First-principles data

We ran r2SCAN meta-GGA on Sr$_8$Pd$_5$Au in I-4 and found that its elastic constant (C11) is 66.8 GPa, its elastic constant (C12) is 17.8 GPa, its elastic constant (C13) is 18.1 GPa, its elastic constant (C33) is 67.8 GPa, its elastic constant (C44) is 9.8 GPa and its elastic constant (C66) is 8.9 GPa. When barringerite (diiron phosphide) is calculated with r2SCAN meta-GGA, the mean interband ε2 from 800 to 2500 nm is 36. We ran r2SCAN meta-GGA on La$_2$PdAu$_3$Sn$_2$ in P3m1 and found that its shear modulus is 23.9 GPa, its Young's modulus is 65.7 GPa, its Poisson ratio is 0.38, its density is 10.7 g/cm³, its hydrostatic bulk modulus is 86.4 GPa and its universal anisotropy index is 0.42. We ran r²SCAN+rVV10 on C$_{10}$H$_{10}$N$_4$OS in P-1 and found that its nearest neighbours (C–C) is 1.38 Å and its nearest neighbours (C–S) is 1.68 Å. When Y$_3$ScSi$_2$C in Immm is calculated with r2SCAN meta-GGA, the resistivity times mean free path along worst axis is 179 ×10⁻¹⁶ Ω m². When CaMnO$_2$ in Fd-3m is calculated with r²SCAN+U, the shear modulus is 65.8 GPa, the Young's modulus is 170 GPa, the Poisson ratio is 0.29, the density is 4.28 g/cm³, the hydrostatic bulk modulus is 135 GPa and the universal anisotropy index is 0.29. We ran r2SCAN meta-GGA on Ca$_6$Pt$_2$In in Immm and found that its bulk modulus is 38 GPa. When Zn$_2$(O$_2$)F$_4$ in C2/m is calculated with r²SCAN+rVV10, the hole mass (along b) is 49 m_e.